Relaxed structures from a DFT study of a Si dangling bond (backed by two Si and one Ge, a centre of the Pb family) near the interface of SiO2 on Si0.5Ge0.5(001) strained to Si

They can include metastable forms and reference structures, such as a clean host or a free molecule. Learned potentials proposed many of the starting structures, and made any amorphous part.

A reaction's end (Ge44H7O70Si89, net moment 1 μB), relaxed in r2SCAN:
210
Lattice="10.8886 0 0 0 10.8886 0 0.5626 0.159 30.5215" pbc="T T T"
O 2.867 8.151 0.134
O 8.381 2.66 0.254
Si 4.4 4.138 0.64
Si 1.695 7.079 0.593
Si 3.936 9.314 0.63
Si 1.318 1.236 0.712
Si 7.286 1.536 0.77
Si 9.448 3.776 0.845
Si 7.502 7.343 0.762
Si 9.139 9.095 0.751
Si 2.802 5.388 1.872
Ge 5.623 8.223 1.945
Si 8.313 5.489 1.996
Ge 0.141 8.226 1.965
Si 2.812 10.871 2.003
Ge 5.723 2.791 2.054
Si 8.284 10.813 2.121
Ge 0.109 2.629 2.18
Ge 4.208 6.758 3.309
Ge 4.219 1.379 3.361
Si 1.538 4.078 3.399
Ge 9.714 6.785 3.429
Si 1.494 9.546 3.431
Si 7.025 4.153 3.474
Si 6.883 9.546 3.485
Ge 9.626 1.258 3.563
Si 2.88 8.169 4.742
Si 2.893 2.759 4.79
Ge 5.562 5.427 4.833
Si 8.31 8.186 4.793
Si 8.326 2.76 4.856
Ge 0.174 5.39 4.852
Ge 0.154 10.802 4.932
Ge 5.536 10.889 4.871
Ge 1.559 1.376 6.228
Ge 6.968 1.387 6.246
Si 4.199 4.077 6.236
Ge 1.573 6.81 6.214
Ge 6.983 6.817 6.224
Si 4.16 9.5 6.217
Si 9.67 4.059 6.258
Si 9.616 9.478 6.27
Si 2.873 5.413 7.635
Si 8.308 5.401 7.616
Ge 0.154 8.166 7.638
Ge 5.583 8.207 7.63
Si 2.852 10.843 7.624
Si 8.294 10.858 7.636
Ge 0.166 2.739 7.663
Ge 5.591 2.769 7.654
Ge 4.195 1.346 9.016
Ge 9.654 6.762 9.03
Si 1.523 9.523 9.039
Si 6.96 9.543 9.047
Ge 9.636 1.343 9.06
Si 1.556 4.076 9.051
Si 6.996 4.088 9.055
Ge 4.206 6.8 9.054
Si 2.897 2.739 10.434
Ge 11.045 5.379 10.45
Si 2.863 8.208 10.44
Si 8.308 8.171 10.388
Ge 5.575 10.882 10.446
Si 8.313 2.751 10.465
Ge 5.613 5.412 10.461
Ge 11.035 10.835 10.464
Ge 1.573 1.351 11.84
Si 4.23 4.061 11.848
Ge 1.558 6.774 11.837
Si 9.611 9.478 11.807
Si 4.171 9.571 11.837
Ge 6.942 1.392 11.881
Si 9.664 4.068 11.871
Ge 7.015 6.811 11.856
Ge 11.088 2.742 13.238
Si 2.925 5.397 13.225
Ge 10.971 8.118 13.194
Ge 5.594 8.254 13.181
Si 8.268 10.803 13.176
Si 8.342 5.41 13.27
Si 2.873 10.881 13.303
Ge 5.568 2.795 13.36
Ge 9.648 1.265 14.513
Si 1.468 9.45 14.542
Si 1.602 4.085 14.632
Ge 4.286 6.832 14.597
Si 6.942 9.536 14.645
Si 7.018 4.151 14.731
Ge 9.64 6.783 14.742
Ge 4.159 1.4 14.812
Si 8.36 2.652 15.946
Si 2.79 8.132 15.929
Si 10.918 10.674 15.862
Ge 11.143 5.402 16.063
Ge 5.821 5.701 16.111
Si 8.258 8.225 16.066
Ge 5.655 10.903 16.135
Si 3.025 3.016 16.193
O 1.107 0.74 16.74
Si 10.056 3.635 17.189
Si 4.099 9.488 17.245
Si 7.332 1.16 17.422
Si 4.236 4.606 17.351
Si 1.836 6.567 17.397
Si 9.413 9.727 17.36
H 2.161 0.106 17.484
Si 0.759 2.04 17.715
O 2.289 2.616 17.688
Ge 6.963 7.157 17.765
O 3.077 5.633 17.932
O 8.417 10.92 17.933
O 2.923 10.58 18.089
O 5.018 3.949 18.625
H 9.697 3.979 18.58
H 3.274 0.389 18.666
O 6.808 1.99 18.732
O 1.122 7.206 18.716
O 9.998 8.947 18.687
Si 5.378 8.527 18.901
O 11.208 1.304 19.085
Si 6.333 3.398 19.379
O 7.565 4.46 19.413
Si 10.644 7.661 19.441
O 9.61 6.399 19.474
Si 8.026 6.015 19.654
O 5.9 9.871 19.719
O 4.779 7.526 20.059
Si 10.902 1.277 20.667
O 5.855 3.12 20.884
O 11.052 8.143 20.931
O 9.311 1.21 21.009
O 4.627 0.813 21.241
O 0.652 2.626 21.246
O 7.745 6.318 21.238
Si 5.626 10.429 21.223
O 0.681 10.794 21.236
O 3.253 2.991 21.5
Si 4.713 2.365 21.733
Si 4.576 7.682 21.666
O 7.019 10.925 21.843
O 1.59 4.987 21.936
Si 10.917 9.448 21.876
O 3.051 7.281 22.009
Si 8.58 0.262 22.117
Si 1.792 3.371 22.104
O 4.922 9.224 22.054
O 9.33 9.716 22.1
O 5.545 6.707 22.503
Si 7.035 6.114 22.689
Si 2.339 6.095 22.848
O 6.987 4.553 23.138
O 5.208 2.526 23.266
O 0.761 9.185 23.28
O 8.745 0.945 23.561
O 1.581 2.836 23.608
O 3.486 5.262 23.63
O 7.757 6.958 23.867
O 1.355 6.726 23.952
Si 6.209 3.497 24.105
H 2.022 3.259 24.353
Si 0.676 8.097 24.471
O 10.039 7.77 24.806
O 7.213 2.555 24.943
Si 8.1 1.202 25.014
O 5.348 4.358 25.17
Si 3.931 5.121 25.169
Si 8.602 7.218 25.225
O 7.194 10.798 25.43
O 2.756 4.202 25.818
O 4.052 6.574 25.846
O 1.401 8.675 25.771
O 9.332 1.442 26.028
O 8.742 5.809 26.026
O 7.947 8.355 26.182
O 5.434 8.838 26.217
Si 6.883 9.553 26.433
H 2.866 10.63 26.418
O 0.779 2.676 26.672
Si 4.551 7.668 26.934
Si 2.167 9.46 26.959
Si 2.054 3.558 27.128
Si 10.172 2.232 27.156
O 9.378 3.611 27.495
Si 8.992 5.191 27.506
O 3.256 8.402 27.572
O 3.151 2.617 27.843
O 5.308 4.17 27.923
O 6.928 10.173 27.932
O 5.43 6.85 28.031
O 1.648 4.775 28.096
O 1.097 9.957 28.067
O 10.211 6.036 28.191
O 5.415 1.464 28.252
O 7.624 5.363 28.34
O 10.356 1.184 28.382
Si 4.6 2.832 28.528
Si 6.04 5.46 28.609
Si 6.175 0.237 29.006
Si 0.602 5.534 29.064
Si 11.023 10.764 29.089
O 9.912 9.743 29.691
O 1.421 6.727 29.783
O 5.103 10.22 29.818
H 7.762 7.277 29.852
O 7.264 0.914 29.98
O 4.448 3.131 30.112
O 10.92 4.467 30.121
H 2.449 2.287 30.224
O 5.766 5.388 30.21
O 0.953 0.331 30.398

A reaction's end (Ge44H7O70Si89, net moment 1 μB), relaxed in r2SCAN:
210
Lattice="10.8886 0 0 0 10.8886 0 0.5626 0.159 30.5215" pbc="T T T"
O 2.877 8.142 0.138
O 8.392 2.659 0.249
Si 4.398 4.134 0.631
Si 1.702 7.072 0.589
Si 3.937 9.308 0.639
Si 1.328 1.215 0.704
Si 7.51 7.336 0.75
Si 9.143 9.091 0.74
Si 7.293 1.538 0.76
Si 9.464 3.771 0.833
Si 2.809 5.383 1.87
Ge 5.635 8.217 1.936
Ge 5.732 2.792 2.04
Si 8.327 5.485 1.983
Ge 0.148 8.225 1.954
Si 2.819 10.863 2.009
Si 8.291 10.811 2.109
Ge 0.126 2.622 2.166
Ge 4.239 1.372 3.344
Ge 4.223 6.751 3.299
Si 1.552 4.066 3.392
Ge 9.73 6.779 3.414
Si 1.499 9.539 3.428
Ge 9.641 1.252 3.547
Si 7.037 4.15 3.46
Si 6.897 9.539 3.475
Si 2.895 8.164 4.731
Si 2.917 2.746 4.774
Si 8.342 2.755 4.837
Ge 0.19 5.387 4.836
Ge 5.579 5.424 4.823
Si 8.329 8.179 4.78
Ge 0.164 10.801 4.925
Ge 5.551 10.887 4.856
Ge 1.585 1.368 6.213
Ge 6.987 1.383 6.226
Si 4.223 4.062 6.22
Si 9.686 4.057 6.238
Ge 1.591 6.803 6.198
Ge 7.003 6.812 6.21
Si 4.178 9.499 6.201
Si 9.635 9.469 6.26
Ge 0.198 2.744 7.634
Ge 5.621 2.761 7.645
Si 2.894 5.402 7.612
Si 8.333 5.399 7.608
Ge 0.175 8.155 7.628
Ge 5.606 8.207 7.61
Si 2.869 10.833 7.619
Si 8.315 10.857 7.619
Ge 4.214 1.345 8.997
Ge 9.683 1.339 9.015
Si 1.564 4.089 9.038
Si 7.029 4.081 9.048
Ge 4.239 6.78 9.011
Ge 9.681 6.755 9.026
Si 1.544 9.499 9.039
Si 6.979 9.541 9.029
Si 2.906 2.741 10.403
Si 8.392 2.75 10.435
Ge 5.64 5.418 10.438
Si 2.887 8.145 10.42
Si 8.332 8.169 10.375
Ge 11.05 10.835 10.439
Ge 5.589 10.879 10.429
Ge 11.07 5.393 10.469
Ge 1.581 1.355 11.804
Ge 7.011 1.383 11.806
Si 4.235 4.078 11.806
Ge 7.043 6.81 11.843
Si 4.207 9.506 11.79
Si 9.638 9.478 11.793
Si 9.719 4.059 11.9
Ge 1.582 6.766 11.895
Ge 5.642 2.814 13.219
Ge 5.622 8.228 13.186
Ge 11.01 8.171 13.227
Si 2.888 10.835 13.196
Si 8.271 10.79 13.162
Ge 0.258 2.717 13.284
Si 2.954 5.358 13.294
Si 8.377 5.431 13.274
Ge 4.314 1.299 14.507
Ge 9.639 1.26 14.489
Ge 4.288 6.85 14.619
Si 1.489 9.538 14.588
Si 1.71 3.975 14.749
Si 6.981 4.172 14.67
Ge 9.699 6.799 14.74
Si 6.952 9.524 14.657
Si 8.308 2.675 15.847
Si 2.83 8.202 15.936
Si 10.963 10.821 15.94
Ge 0.306 5.392 16.061
Ge 5.792 5.683 16.131
Si 8.302 8.232 16.093
Ge 5.603 10.884 16.11
O 1.009 1.049 16.749
H 3.544 1.8 16.687
Si 2.855 3.1 16.714
Si 9.885 3.743 17.134
Si 7.258 1.231 17.343
Si 1.82 6.681 17.397
Si 3.989 9.613 17.374
Si 9.404 9.814 17.39
Si 4.219 4.739 17.538
H 2.305 0.19 17.724
Si 0.495 2.167 17.85
Ge 6.959 7.169 17.782
O 8.343 0.102 17.865
O 3.111 5.865 18.006
O 1.865 3.014 18.066
O 2.956 10.567 18.23
H 9.371 4.244 18.41
O 6.737 2.14 18.6
O 1.04 7.339 18.658
O 5.044 4.22 18.841
O 9.899 9.042 18.755
Si 5.36 8.568 18.913
O 10.886 1.27 19.091
Si 6.33 3.456 19.453
O 9.59 6.468 19.511
Si 10.596 7.749 19.459
O 7.58 4.487 19.593
Si 8.017 6.06 19.719
O 5.928 9.858 19.787
O 4.773 7.525 20.045
Si 10.79 1.285 20.698
O 5.87 2.985 20.909
O 11.045 8.187 20.948
O 9.222 1.233 21.126
O 0.623 2.634 21.173
O 7.748 6.417 21.297
Si 5.594 10.388 21.291
O 0.619 10.834 21.272
O 4.582 0.751 21.374
O 3.245 2.98 21.499
Si 4.54 7.642 21.649
Si 4.683 2.317 21.769
O 1.559 4.969 21.899
Si 10.898 9.476 21.911
O 3.008 7.253 21.974
O 6.973 10.876 21.959
Si 1.764 3.352 22.055
O 4.901 9.16 22.094
Si 8.53 0.239 22.21
O 9.309 9.708 22.164
O 5.481 6.629 22.478
Si 6.993 6.12 22.707
Si 2.292 6.077 22.819
O 6.992 4.546 23.128
O 5.165 2.552 23.302
O 0.765 9.202 23.305
O 1.517 2.816 23.558
O 3.431 5.253 23.623
O 8.727 0.912 23.654
O 1.3 6.709 23.917
O 7.636 6.965 23.93
Si 6.191 3.517 24.108
H 1.994 3.208 24.297
Si 0.63 8.076 24.455
O 9.976 7.769 24.731
O 7.183 2.577 24.97
Si 8.051 1.214 25.076
O 5.343 4.415 25.158
Si 3.899 5.126 25.152
Si 8.56 7.23 25.23
O 7.127 10.824 25.489
O 2.755 4.173 25.808
O 3.99 6.577 25.843
O 1.318 8.593 25.806
O 8.747 5.83 26.04
O 9.269 1.447 26.111
O 7.945 8.376 26.206
O 5.415 8.821 26.225
H 2.797 10.584 26.32
Si 6.854 9.548 26.457
O 0.756 2.671 26.674
Si 4.513 7.662 26.928
Si 2.119 9.435 26.929
Si 2.037 3.553 27.114
Si 10.154 2.247 27.191
O 9.382 3.638 27.53
Si 8.983 5.214 27.519
O 3.227 8.413 27.568
O 3.126 2.619 27.855
O 5.298 4.157 27.921
O 5.385 6.838 28.026
O 6.903 10.143 27.968
O 1.628 4.788 28.063
O 1.084 9.979 28.05
O 10.192 6.059 28.226
O 5.397 1.457 28.251
O 7.603 5.381 28.336
O 10.365 1.214 28.429
Si 4.582 2.825 28.524
Si 6.017 5.458 28.598
Si 6.16 0.238 29.014
Si 0.602 5.538 29.056
Si 11.023 10.769 29.091
O 9.909 9.742 29.683
O 1.433 6.72 29.78
H 7.768 7.269 29.842
O 5.087 10.24 29.842
O 7.258 0.924 29.974
O 4.438 3.126 30.112
O 10.945 4.459 30.118
H 2.455 2.25 30.202
O 5.755 5.387 30.203
O 0.96 0.296 30.414

A reaction's end (Ge44H7O70Si89, net moment 1 μB), relaxed in r2SCAN:
210
Lattice="10.8886 0 0 0 10.8886 0 0.5626 0.159 30.5215" pbc="T T T"
O 2.871 8.159 0.135
O 8.383 2.669 0.25
Si 4.406 4.144 0.623
Si 1.7 7.084 0.587
Si 3.942 9.32 0.626
Si 1.325 1.236 0.702
Si 9.148 9.101 0.746
Si 7.289 1.541 0.757
Si 9.451 3.782 0.842
Si 7.508 7.348 0.757
Si 2.809 5.394 1.864
Ge 5.628 8.23 1.94
Ge 5.728 2.801 2.045
Si 8.319 5.497 1.996
Ge 0.148 8.232 1.964
Si 2.819 10.879 2.003
Si 8.287 10.822 2.113
Ge 0.112 2.63 2.172
Ge 4.212 6.766 3.304
Ge 4.226 1.392 3.357
Si 1.54 4.083 3.39
Ge 9.72 6.795 3.427
Si 1.497 9.557 3.431
Si 7.026 4.163 3.472
Si 6.887 9.555 3.481
Ge 9.625 1.268 3.557
Si 2.887 8.181 4.741
Si 2.897 2.771 4.786
Ge 0.182 5.401 4.847
Ge 5.564 5.439 4.831
Si 8.315 8.197 4.793
Si 8.33 2.771 4.854
Ge 0.153 10.817 4.928
Ge 5.542 10.904 4.867
Ge 1.557 1.392 6.224
Ge 6.972 1.4 6.245
Si 4.202 4.09 6.236
Ge 1.579 6.822 6.212
Ge 6.983 6.831 6.222
Si 4.167 9.518 6.216
Si 9.674 4.077 6.255
Si 9.619 9.494 6.27
Si 2.88 5.432 7.642
Si 8.313 5.418 7.62
Ge 0.161 8.182 7.635
Ge 5.59 8.223 7.634
Si 2.852 10.863 7.623
Si 8.299 10.876 7.644
Ge 0.173 2.76 7.666
Ge 5.594 2.78 7.654
Ge 4.19 1.369 9.016
Ge 9.662 6.785 9.027
Si 1.525 9.538 9.041
Ge 9.648 1.363 9.059
Si 1.557 4.1 9.061
Si 6.995 4.102 9.056
Ge 4.215 6.819 9.058
Si 6.96 9.56 9.056
Si 2.902 2.762 10.448
Si 8.319 8.188 10.398
Si 8.318 2.764 10.469
Ge 5.617 5.43 10.466
Ge 11.046 5.414 10.459
Si 2.864 8.218 10.451
Ge 5.558 10.899 10.451
Ge 11.047 10.864 10.465
Si 9.627 9.508 11.808
Ge 1.578 1.373 11.854
Ge 6.932 1.409 11.876
Si 4.234 4.093 11.868
Si 9.669 4.09 11.872
Ge 1.551 6.807 11.866
Ge 7.02 6.827 11.86
Si 4.173 9.577 11.861
Ge 11.082 2.753 13.245
Ge 5.595 8.245 13.196
Ge 10.983 8.173 13.229
Si 8.256 10.812 13.176
Si 2.931 5.438 13.27
Si 8.348 5.43 13.286
Si 2.876 10.905 13.331
Ge 5.582 2.81 13.362
Ge 9.597 1.326 14.473
Si 1.593 4.09 14.643
Si 1.511 9.455 14.597
Si 6.94 9.535 14.646
Si 7.029 4.151 14.743
Ge 9.646 6.82 14.734
Ge 4.303 6.859 14.656
Ge 4.204 1.4 14.809
Si 8.408 2.703 15.98
Ge 11.161 5.464 16.046
Si 2.896 8.219 16.021
Ge 5.798 5.661 16.145
Si 8.234 8.209 16.078
Ge 5.681 10.894 16.141
Si 2.998 2.96 16.195
O 0.553 1.084 16.394
Si 0.482 10.327 16.475
Si 10.046 3.781 17.249
Si 7.346 1.182 17.399
Si 4.187 4.567 17.379
Si 1.84 6.625 17.396
Si 4.106 9.673 17.44
Si 9.374 9.664 17.438
O 2.251 2.416 17.623
H 1.408 9.901 17.559
Si 0.641 2.083 17.676
Ge 6.969 7.107 17.779
O 3.018 5.601 17.928
O 8.434 10.939 17.891
H 3.049 0.735 18.122
O 3.368 10.763 18.43
H 9.584 4.169 18.582
O 6.794 1.988 18.708
O 4.971 3.929 18.658
O 1.049 7.228 18.688
O 9.784 8.845 18.811
Si 5.419 8.509 18.926
O 11.114 1.229 18.991
Si 6.291 3.362 19.4
O 7.51 4.436 19.464
Si 10.591 7.611 19.494
O 9.613 6.31 19.561
Si 8.014 5.975 19.687
O 6.036 9.775 19.796
O 4.788 7.482 20.052
Si 10.891 1.217 20.593
O 5.832 3.049 20.898
O 9.31 1.159 20.997
O 11.055 8.094 20.967
O 0.664 2.576 21.136
O 0.684 10.75 21.18
O 4.656 0.734 21.32
O 7.714 6.319 21.258
Si 5.66 10.362 21.267
O 3.246 2.916 21.524
Si 4.563 7.628 21.657
Si 4.704 2.289 21.761
O 1.581 4.934 21.887
Si 10.945 9.425 21.879
O 7.037 10.87 21.924
O 3.03 7.233 21.978
Si 8.601 0.236 22.141
Si 1.765 3.313 22.053
O 4.936 9.152 22.078
O 9.367 9.699 22.154
O 5.497 6.625 22.505
Si 7.002 6.08 22.699
Si 2.313 6.045 22.809
O 6.994 4.515 23.138
O 5.197 2.498 23.292
O 0.814 9.175 23.279
O 8.776 0.964 23.567
O 1.479 2.798 23.556
O 3.449 5.217 23.611
O 1.321 6.679 23.91
O 7.688 6.936 23.892
Si 6.203 3.475 24.109
H 1.937 3.202 24.301
Si 0.663 8.057 24.436
O 10.006 7.76 24.717
Si 8.11 1.2 25.012
O 7.209 2.544 24.963
Si 3.918 5.109 25.143
O 5.342 4.358 25.16
Si 8.591 7.208 25.206
O 7.214 10.786 25.423
O 2.754 4.197 25.818
O 4.044 6.571 25.808
O 1.347 8.581 25.787
O 9.33 1.437 26.046
O 8.769 5.808 26.018
O 7.965 8.345 26.187
O 5.447 8.826 26.198
H 2.806 10.583 26.318
Si 6.895 9.542 26.421
O 0.781 2.674 26.673
Si 4.55 7.66 26.899
Si 2.139 9.422 26.918
Si 2.057 3.555 27.124
Si 10.175 2.233 27.16
O 9.387 3.614 27.507
Si 9.001 5.194 27.499
O 3.258 8.401 27.541
O 3.152 2.614 27.845
O 5.32 4.158 27.914
O 6.93 10.163 27.925
O 5.418 6.838 28.004
O 1.099 9.95 28.045
O 1.652 4.77 28.1
O 5.417 1.457 28.244
O 10.214 6.04 28.197
O 7.627 5.374 28.326
O 10.37 1.189 28.392
Si 4.605 2.826 28.518
Si 6.041 5.459 28.587
Si 6.183 0.233 28.994
Si 0.609 5.538 29.06
Si 11.039 10.76 29.075
O 9.927 9.745 29.689
O 1.427 6.733 29.78
H 7.768 7.278 29.848
O 5.113 10.224 29.819
O 7.27 0.916 29.969
O 4.459 3.128 30.105
O 10.931 4.478 30.13
H 2.455 2.299 30.227
O 5.767 5.394 30.192
O 0.983 0.317 30.384

A reaction's end (Ge44H7O70Si89, net moment 1 μB), relaxed in r2SCAN:
210
Lattice="10.8886 0 0 0 10.8886 0 0.5626 0.159 30.5215" pbc="T T T"
O 2.867 8.152 0.133
O 8.381 2.66 0.254
Si 4.4 4.138 0.639
Si 1.696 7.079 0.593
Si 3.936 9.314 0.63
Si 1.319 1.236 0.711
Si 7.286 1.536 0.771
Si 9.448 3.776 0.846
Si 7.501 7.343 0.763
Si 9.139 9.095 0.751
Si 2.803 5.388 1.872
Ge 5.622 8.225 1.945
Si 8.313 5.489 1.997
Ge 0.141 8.225 1.966
Si 2.812 10.871 2.003
Ge 5.723 2.791 2.054
Si 8.284 10.813 2.122
Ge 0.11 2.63 2.179
Ge 4.209 6.758 3.309
Ge 4.219 1.379 3.361
Si 1.539 4.077 3.399
Ge 9.715 6.785 3.429
Si 1.494 9.546 3.431
Si 7.025 4.153 3.475
Si 6.883 9.546 3.486
Ge 9.627 1.258 3.563
Si 2.88 8.169 4.742
Si 2.893 2.759 4.79
Ge 5.563 5.428 4.833
Si 8.311 8.187 4.794
Si 8.327 2.76 4.856
Ge 0.175 5.39 4.852
Ge 0.154 10.802 4.932
Ge 5.536 10.89 4.871
Ge 1.56 1.376 6.229
Ge 6.969 1.387 6.246
Si 4.2 4.077 6.236
Ge 1.574 6.81 6.214
Ge 6.983 6.817 6.224
Si 4.161 9.5 6.217
Si 9.671 4.059 6.258
Si 9.617 9.478 6.27
Si 2.874 5.413 7.635
Si 8.309 5.401 7.616
Ge 0.156 8.166 7.638
Ge 5.584 8.207 7.63
Si 2.853 10.843 7.624
Si 8.296 10.858 7.636
Ge 0.167 2.739 7.663
Ge 5.593 2.769 7.654
Ge 4.196 1.345 9.015
Ge 9.655 6.762 9.03
Si 1.524 9.523 9.039
Si 6.962 9.543 9.047
Ge 9.638 1.343 9.06
Si 1.557 4.076 9.051
Si 6.997 4.088 9.055
Ge 4.207 6.8 9.054
Si 2.899 2.739 10.434
Ge 11.046 5.379 10.449
Si 2.864 8.207 10.44
Si 8.309 8.171 10.388
Ge 5.576 10.881 10.445
Si 8.314 2.751 10.465
Ge 5.615 5.411 10.461
Ge 11.036 10.835 10.464
Ge 1.574 1.351 11.84
Si 4.231 4.061 11.848
Ge 1.559 6.774 11.837
Si 9.612 9.478 11.807
Si 4.172 9.57 11.837
Ge 6.942 1.392 11.881
Si 9.665 4.068 11.871
Ge 7.016 6.811 11.857
Ge 11.089 2.741 13.238
Si 2.926 5.397 13.224
Ge 10.972 8.118 13.194
Ge 5.595 8.254 13.181
Si 8.268 10.803 13.175
Si 8.343 5.41 13.271
Si 2.875 10.88 13.302
Ge 5.569 2.795 13.36
Ge 9.649 1.264 14.512
Si 1.47 9.45 14.541
Si 1.603 4.085 14.631
Ge 4.286 6.831 14.597
Si 6.943 9.536 14.646
Si 7.019 4.151 14.731
Ge 9.641 6.783 14.742
Ge 4.16 1.4 14.812
Si 8.36 2.652 15.946
Si 2.79 8.131 15.928
Si 10.918 10.674 15.862
Ge 11.144 5.402 16.063
Ge 5.821 5.701 16.111
Si 8.259 8.224 16.067
Ge 5.654 10.902 16.135
Si 3.025 3.016 16.193
O 1.107 0.741 16.741
Si 10.056 3.636 17.189
Si 4.099 9.488 17.245
Si 7.331 1.159 17.422
Si 4.236 4.606 17.351
Si 1.836 6.567 17.398
Si 9.414 9.727 17.36
H 2.159 0.107 17.482
Si 0.758 2.042 17.715
O 2.288 2.618 17.688
Ge 6.962 7.157 17.765
O 3.077 5.633 17.932
O 8.417 10.92 17.933
O 2.92 10.577 18.087
O 5.018 3.949 18.625
H 9.695 3.98 18.58
H 3.268 0.38 18.673
O 6.808 1.99 18.732
O 1.121 7.205 18.716
O 9.998 8.947 18.687
Si 5.377 8.527 18.901
O 11.21 1.305 19.086
Si 6.332 3.397 19.379
O 7.564 4.46 19.414
Si 10.644 7.661 19.442
O 9.61 6.399 19.475
Si 8.025 6.014 19.654
O 5.9 9.871 19.719
O 4.778 7.526 20.059
Si 10.902 1.278 20.668
O 5.853 3.119 20.883
O 11.051 8.143 20.932
O 9.311 1.211 21.008
O 4.625 0.812 21.241
O 0.651 2.627 21.248
O 7.745 6.317 21.239
Si 5.626 10.429 21.223
O 0.681 10.795 21.236
O 3.252 2.99 21.502
Si 4.712 2.364 21.733
Si 4.576 7.682 21.666
O 7.018 10.927 21.842
O 1.59 4.989 21.934
Si 10.917 9.448 21.876
O 3.05 7.284 22.01
Si 8.579 0.264 22.117
Si 1.791 3.372 22.106
O 4.925 9.223 22.055
O 9.329 9.717 22.1
O 5.544 6.705 22.501
Si 7.034 6.113 22.689
Si 2.338 6.096 22.848
O 6.986 4.551 23.139
O 5.209 2.524 23.266
O 0.761 9.186 23.28
O 8.744 0.946 23.56
O 1.577 2.84 23.609
O 3.484 5.263 23.63
O 7.753 6.958 23.868
O 1.353 6.726 23.952
Si 6.208 3.496 24.105
H 2.019 3.261 24.355
Si 0.674 8.097 24.47
O 10.037 7.771 24.802
O 7.213 2.555 24.944
Si 8.1 1.202 25.014
O 5.345 4.356 25.169
Si 3.93 5.122 25.169
Si 8.6 7.217 25.225
O 7.196 10.798 25.43
O 2.755 4.205 25.819
O 4.054 6.574 25.845
O 1.398 8.674 25.772
O 9.333 1.442 26.028
O 8.743 5.809 26.025
O 7.947 8.354 26.183
O 5.434 8.838 26.218
Si 6.883 9.553 26.433
H 2.865 10.629 26.417
O 0.779 2.676 26.674
Si 4.551 7.668 26.935
Si 2.166 9.46 26.959
Si 2.054 3.558 27.129
Si 10.172 2.232 27.157
O 9.378 3.611 27.495
Si 8.993 5.191 27.505
O 3.254 8.401 27.571
O 3.154 2.617 27.841
O 5.31 4.17 27.923
O 6.93 10.173 27.933
O 5.43 6.851 28.031
O 1.65 4.774 28.099
O 1.096 9.957 28.067
O 10.213 6.036 28.19
O 5.417 1.464 28.251
O 7.625 5.365 28.34
O 10.355 1.184 28.382
Si 4.601 2.832 28.527
Si 6.041 5.461 28.609
Si 6.176 0.237 29.006
Si 0.602 5.534 29.064
Si 11.022 10.763 29.089
O 9.912 9.742 29.691
O 1.421 6.727 29.784
O 5.103 10.221 29.817
H 7.762 7.278 29.853
O 7.264 0.914 29.981
O 4.448 3.132 30.111
O 10.918 4.468 30.121
H 2.449 2.285 30.222
O 5.768 5.388 30.21
O 0.952 0.331 30.399
